## cubic Sc3AlBr3 (scandium aluminum bromide) (space group Pm-3m, No. 221)
DFT (r2SCAN) results
phonon-limited resistivity at 300 K along the most conductive direction (r2SCAN): 31.12 μΩ-cm
r2SCAN electrical resistivity anisotropy ratio (max/min): 1
phonon-limited resistivity at 77 K from the Ziman formula (r2SCAN): 4.04 μΩ-cm
temperature coefficient of the phonon-limited resistivity at 300 K in r2SCAN: 0.38 % per K
τ_Drude (300 K, r2SCAN): 22.0 fs
unscreened plasma frequency ω_p from the r²SCAN functional: 2.67 eV

## ThS (space group Fm-3m)
DFT (r2SCAN) results
phonon-limited resistivity at 300 K along the most conductive direction (r2SCAN): 11.41 μΩ-cm
r2SCAN electrical resistivity anisotropy ratio (max/min): 1
phonon-limited resistivity at 77 K from the Ziman formula (r2SCAN): 2.26 μΩ-cm
temperature coefficient of the phonon-limited resistivity at 300 K in r2SCAN: 0.35 % per K
Drude relaxation time at 300 K: 12.6 fs
unscreened plasma frequency ω_p from the r²SCAN functional: 5.83 eV

## tetragonal LaZn2Si2 (lanthanum zinc silicide) (space group I4/mmm, No. 139)
DFT (r2SCAN) results
phonon-limited resistivity at 300 K along the most conductive direction (r2SCAN): 12.62 μΩ-cm
r2SCAN electrical resistivity anisotropy ratio (max/min): 2.46
phonon-limited resistivity at 77 K from the Ziman formula (r2SCAN): 3.39 μΩ-cm
temperature coefficient of the phonon-limited resistivity at 300 K in r2SCAN: 0.367 % per K
τ_Drude (300 K, r2SCAN): 8.3 fs
unscreened plasma frequency ω_p from the r²SCAN functional: 5.32 eV

## ScWTcOs (space group P4/nmm)
DFT (r2SCAN) results
phonon-limited resistivity at 300 K along the most conductive direction (r2SCAN): 10.29 μΩ-cm
r2SCAN electrical resistivity anisotropy ratio (max/min): 1
phonon-limited resistivity at 77 K from the Ziman formula (r2SCAN): 1.34 μΩ-cm
temperature coefficient of the phonon-limited resistivity at 300 K in r2SCAN: 0.375 % per K
τ_Drude (300 K, r2SCAN): 45.9 fs
unscreened plasma frequency ω_p from the r²SCAN functional: 3.22 eV

## orthorhombic NiB (nickel boride) (space group Cmcm, No. 63)
DFT (r2SCAN) results
phonon-limited resistivity at 300 K along the most conductive direction (r2SCAN): 8.35 μΩ-cm
r2SCAN electrical resistivity anisotropy ratio (max/min): 1.44
phonon-limited resistivity at 77 K from the Ziman formula (r2SCAN): 0.84 μΩ-cm
temperature coefficient of the phonon-limited resistivity at 300 K in r2SCAN: 0.44 % per K
Drude relaxation time at 300 K: 19.3 fs
unscreened plasma frequency ω_p from the r²SCAN functional: 5.11 eV

## AuCd3 (space group Pm-3m)
DFT (r2SCAN) results
phonon-limited resistivity at 300 K along the most conductive direction (r2SCAN): 7.05 μΩ-cm
r2SCAN electrical resistivity anisotropy ratio (max/min): 1
phonon-limited resistivity at 77 K from the Ziman formula (r2SCAN): 1.62 μΩ-cm
temperature coefficient of the phonon-limited resistivity at 300 K in r2SCAN: 0.34 % per K
τ_Drude (300 K, r2SCAN): 8.6 fs
unscreened plasma frequency ω_p from the r²SCAN functional: 8.97 eV

## hexagonal ThZnGe (thorium zinc germanide) (space group P63/mmc, No. 194)
DFT (r2SCAN) results
phonon-limited resistivity at 300 K along the most conductive direction (r2SCAN): 20.76 μΩ-cm
r2SCAN electrical resistivity anisotropy ratio (max/min): 1.66
phonon-limited resistivity at 77 K from the Ziman formula (r2SCAN): 4.66 μΩ-cm
temperature coefficient of the phonon-limited resistivity at 300 K in r2SCAN: 0.349 % per K
τ_Drude (300 K, r2SCAN): 26.1 fs
unscreened plasma frequency ω_p from the r²SCAN functional: 2.80 eV

## MgPt5As (space group P4/mmm)
DFT (r2SCAN) results
phonon-limited resistivity at 300 K along the most conductive direction (r2SCAN): 15.16 μΩ-cm
r2SCAN electrical resistivity anisotropy ratio (max/min): 1.03
phonon-limited resistivity at 77 K from the Ziman formula (r2SCAN): 2.96 μΩ-cm
temperature coefficient of the phonon-limited resistivity at 300 K in r2SCAN: 0.35 % per K
τ_Drude (300 K, r2SCAN): 16.9 fs
unscreened plasma frequency ω_p from the r²SCAN functional: 4.34 eV